DFT results

When sodium disulfide [Pm-3m, #221] is calculated with DFT-PBE, the D_calc is 2.322 g/cc, the mean nearest-neighbor separation is 2.946 Å, the lattice parameter along the a axis is 3.402 Å and the minimum nearest-neighbour distance for Na is 2.946 Å. Experimentally, NaS (α, Na2O2 type, P-62m) has a density of 2.01 g/cm³. When RbAu3S2 [C2/m, #12] is calculated with DFT-PBE, the D_calc is 6.837 g/cc, the mean nearest-neighbor separation is 2.525 Å, the lattice parameter along the a axis is 20.57 Å, the lattice parameter b is 4.484 Å, the lattice parameter c is 8.578 Å and the lattice parameter β (conventional cell) is 114.6 degrees. When LiCu7O4 [P2/m, #10] is calculated with DFT-PBEsol, the D_calc is 5.699 g/cc, the mean nearest-neighbor separation is 1.820 Å, the lattice parameter along the a axis is 4.189 Å, the lattice parameter b is 5.957 Å, the lattice parameter c is 6.023 Å and the lattice parameter β (conventional cell) is 90.97 degrees. When Si2GeO6 [C222] (at 20 GPa) is calculated with DFT-r2SCAN, the D_calc is 4.168 g/cc, the mean nearest-neighbor separation is 1.612 Å, the minimum first-shell distance around Si is 1.579 Å, the first-shell Si bond distance (max.) is 1.609 Å and the relative volume variation is -31.49 %. We ran DFT-r2SCAN on Au3Se2 [P-421m, #113] and found that its D_calc is 11.05 g/cc, its mean nearest-neighbor separation is 2.591 Å, its lattice parameter along the a axis is 6.824 Å, its lattice parameter c is 4.832 Å and its Au-site bond distance averaged over the first neighbor shell is 2.782 Å. We ran DFT-PBEsol on PdCo5Al6 [C2/m, #12] and found that its D_calc is 6.621 g/cc, its mean nearest-neighbor separation is 2.449 Å, its lattice parameter along the a axis is 8.129 Å, its lattice parameter b is 5.716 Å, its lattice parameter c is 6.411 Å and its lattice parameter β (conventional cell) is 108.6 degrees. We ran DFT-PBE on Hg2BiBr [R3m] and found that its D_calc is 7.138 g/cc, its mean nearest-neighbor separation is 2.925 Å, its lattice parameter along the a axis is 4.992 Å, its lattice parameter c is 22.32 Å and its average Br-site bond length (4 nearest neighbors) is 3.167 Å. We ran DFT-r2SCAN on MgZn2S3 [Cm, #8] (ordered, space group Cm) and found that its D_calc is 3.387 g/cc, its mean nearest-neighbor separation is 2.349 Å, its lattice parameter along the a axis is 6.704 Å, its lattice parameter b is 11.62 Å, its lattice parameter c is 6.708 Å and its lattice parameter β (conventional cell) is 109.4 degrees.